OH-terminated α-cristobalite SiO2(101) bearing 4.9 single Si–OH groups per square nanometer, surface O atom (bonded to Si, and to Hf of the adsorbate; 0.4 Å below the adsorbate-free surface's top heavy atom) beside the adsorbed product of the step O-Hf(OiPr)3* + H2O → O-Hf(OH)(OiPr)2* + iPrOH (earlier: Hf(OiPr)4 monomer binds at O-H and loses OiPr as iPrOH), adsorption density 0.61 nm⁻² by r²SCAN ΔSCF on r²SCAN+rVV10 geometries (remark: its lab check passed, but had no case like this; the product may have lower forms) -> core-level O 1s binding energy (from the vacuum level of the adsorbate-free surface, calibrated to one measured line) 536.97 eV, core-level O 1s binding-energy shift (relative to the substrate's own line) -1.01 eV, initial-state part of the O 1s shift (relative to the substrate's own line) -0.42 eV, final-state (screening) part of the O 1s shift (relative to the substrate's own line) -0.59 eV
amorphous Al2O3 with 7.2 OH per nm², surface O atom (bonded to H and 2 Al, and to Ta of the adsorbate; donating an H bond to O; 1.4 Å below the adsorbate-free surface's top heavy atom) beside intact adsorbed TaF5, coverage 0.90 per nm² by PBEsol ΔSCF on r²SCAN+rVV10 geometries (remark: its lab check passed, but had no case like this; one small patch, and a learned potential made the glass; the surface is metastable, as it has a lower form; a bond of the surface opens) -> core-level O 1s binding energy (from the vacuum level of the adsorbate-free surface, calibrated to one measured line) 536.94 eV, core-level O 1s binding-energy shift (relative to the substrate's own line) 0.90 eV
bixbyite (Ia-3) In2O3 with a hydroxylated (111) face carrying bridging OH at an areal density of 3.4 nm⁻², surface O atom (bonded to 3 In, and to Hf of the adsorbate; 0.6 Å below the adsorbate-free surface's top heavy atom) beside the adsorbed product of the step O-H* + Hf(NEtMe)4 → O-Hf(NEtMe)3* + HNEtMe, adsorption density 0.56 nm⁻² by r²SCAN ΔSCF on r²SCAN+rVV10 geometries (remark: its lab check passed, but had no case like this; the product may have lower forms) -> core-level O 1s binding energy (from the vacuum level of the adsorbate-free surface, calibrated to one measured line) 533.76 eV, core-level O 1s binding-energy shift (relative to the substrate's own line) -0.11 eV, initial-state part of the O 1s shift (relative to the substrate's own line) -0.16 eV, final-state (screening) part of the O 1s shift (relative to the substrate's own line) 0.05 eV
amorphous InGaZnO4 with 6.9 OH groups/nm², surface O atom (bonded to H and Zn, and to Al of the adsorbate; donating an H bond to O; 1.3 Å below the adsorbate-free surface's top heavy atom) beside reacted AlMe3 (split into C2H6Al (on O) and CH3 (on Ga)), adsorption density 0.86 nm⁻² by PBEsol ΔSCF on r²SCAN+rVV10 geometries (remark: its lab check passed, but had no case like this; one small patch, and a learned potential made the glass; the surface is metastable, as it has a lower form; other products may be lower) -> core-level O 1s binding energy (from the vacuum level of the adsorbate-free surface, calibrated to one measured line) 535.75 eV, core-level O 1s binding-energy shift (relative to the substrate's own line) 1.10 eV
HfO2(001) (monoclinic, clean surface), O atom (bonded to Mo, and to Hf of the surface) of intact adsorbed MoO2Cl2, adsorption density 0.95 nm⁻² by PBEsol ΔSCF on r²SCAN+rVV10 geometries (remark: its lab check passed, but had no case like this; the surface is metastable, as it has a lower form; partly dissociated, with a bond stretched by over 18%; at best metastable, as a reacted form is lower; a bond of the surface opens) -> core-level O 1s binding energy (from the vacuum level of the adsorbate-free surface, calibrated to one measured line) 536.47 eV, core-level O 1s binding-energy shift (relative to the substrate's own line) 0.29 eV
Si0.5Ge0.5(100), with OH on each dimer's Si and H on its Ge, on alternate sides of the row, O atom (in O2; bonded to O, and to Si of the surface; one of 2 alike) of reacted O2 (inserted into a surface Si-Si bond), coverage 0.82 per nm² by HSE06 ΔSCF on r²SCAN+rVV10 geometries (remark: one random arrangement of the alloy; other products may be lower; less sure, as electrons probably drifted into a level that the hole pulls down) -> core-level O 1s binding energy (from the vacuum level of the adsorbate-free surface, calibrated to one measured line) 536.26 eV
0.5 ML O(3-fold hollow)/Mo(110)-(2×1), O atom (bonded to H and C, and to 2 Mo of the surface) of intact adsorbed iPrOH, adsorption density 0.89 nm⁻² by RPBE ΔSCF on r²SCAN+rVV10 geometries -> core-level O 1s binding energy (from the Fermi level, calibrated to one measured line) 533.58 eV
clean C54 TiSi2(001) surface, O atom (bonded to 2 Si and Ti of the surface) of reacted NO (split into N (on Si and Ti) and O (on Si and Ti)), adsorption density 0.64 nm⁻² by r²SCAN ΔSCF on r²SCAN+rVV10 geometries (remark: its lab check passed, but had no case like this; the thin slab distorts; the surface is metastable, as it has a lower form; other products may be lower) -> core-level O 1s binding energy (from the Fermi level, calibrated to one measured line) 531.50 eV
clean (0001) surface of cobalt, O atom (bonded to C, and to 2 Co of the surface) of intact adsorbed acetic acid, adsorption density 1.19 nm⁻² by RPBE ΔSCF on r²SCAN+rVV10 geometries -> core-level O 1s binding energy (from the Fermi level, calibrated to one measured line) 532.62 eV
bare Rh(111), O atom (in CO; bonded to C) of the adsorbed product of the step CoCp(CO)2 → Co(C5H5)(CO)* + CO*, coverage 1.01 per nm² by RPBE ΔSCF on r²SCAN+rVV10 geometries (remark: its lab check passed, but had no case like this; the product may have lower forms) -> core-level O 1s binding energy (from the Fermi level, calibrated to one measured line) 530.43 eV
(111)-oriented TiN with O on every N site of the next growth layer and H attached to one of every three such O atoms, surface O atom (bonded to 3 Ti, and to B of the adsorbate; 0.2 Å above the adsorbate-free surface's top heavy atom) beside intact adsorbed BCl3, adsorption density 1.08 nm⁻² by PBEsol ΔSCF on r²SCAN+rVV10 geometries (remark: its lab check passed, but had no case like this; an idealized termination) -> core-level O 1s binding energy (from the Fermi level, calibrated to one measured line) 531.77 eV
W(001)/orthorhombic Hf0.5Zr0.5O2/W(001) stack, O atom (bonded to 1 W at 2.00 Å and 3 Zr at 2.12 to 2.44 Å; 1.9 Å into the orthorhombic Hf0.5Zr0.5O2 from the electrode's outer plane that the polarization points away from) in a stack by PBEsol ΔSCF on r²SCAN geometries (remark: atoms' shifts narrowly missed their lab check; one small model of the interface; the oxide's binding energies are probably too high) -> core-level O 1s binding energy (from the Fermi level, calibrated to one measured line) 530.96 eV
clean (111) surface of iridium, O atom (bonded to H and C, and to Ir of the surface) of intact adsorbed iPrOH, adsorption density 0.98 nm⁻² by PBEsol ΔSCF on r²SCAN+rVV10 geometries -> core-level O 1s binding energy (from the Fermi level, calibrated to one measured line) 532.55 eV
Ru(0001), with a quarter layer of O in hcp hollows (2×2), O atom (in CO; bonded to C) of reacted Cr(CO)6 (split into C5CrO5 (on Ru) and CO (on Ru)), coverage 0.99 per nm² by RPBE ΔSCF on r²SCAN+rVV10 geometries (remark: its lab check passed, but had no case like this; other products may be lower) -> core-level O 1s binding energy (from the Fermi level, calibrated to one measured line) 531.70 eV